DFT results

formula  system  functional  remark  result
elementary step C2H2_ad → 2 CH_ad on Rh(111) with an O precoverage of 11.9 × 10¹⁴ atoms/cm²  surface cell area 1.01 nm²  optB88-vdW//rev-vdW-DF2  the same calculation in rev-vdW-DF2 missed its lab check on clean surfaces' barriers; the layer rearranges into a higher form than its reference, and a lower one may exist; the clean surface's value is doubtful  change in transition-state energy from the clean surface, with both energies relative to the gas 2.12 eV
the Σ11 (113)[1-10] symmetric tilt grain boundary in rock-salt MgO  -  DFT-r2SCAN  -  r_void,max (void center to nearest nucleus) 2.34 Å
Sb in place of one Si atom in the top plane of the Si-terminated TaSi2(10-12) surface  -  RPBE on rescaled rev-vdW-DF2 geometries  the same calculation in rev-vdW-DF2 missed its lab check on pure metals  substitution energy of Sb for Si (Sb referenced to gas-phase SbH3 minus 3/2 H2, Si to solid Si) -1.49 eV; segregation energy relative to the equivalent site 4.2 Å below the surface (negative if this site is favored) -2.24 eV
pristine W(110)  reaction [S]* + Ru(tmm)(CO)3 → [S]Ru(tmm)(CO)2* + CO (Ru(tmm)(CO)3 = tricarbonyl(trimethylenemethane)ruthenium) at a full inhibitor layer of butanethiol (bound by BuSH → C4H9* + S* + ½ H2; 2.7 per nm²), 1.48 nm² supercell  rev-vdW-DF2//r2SCAN+rVV10  not checked against measurements; from a constrained structure, not a true saddle  saddle-point energy relative to the isolated reactants 0.76 eV; activation barrier relative to the adsorbed state 1.27 eV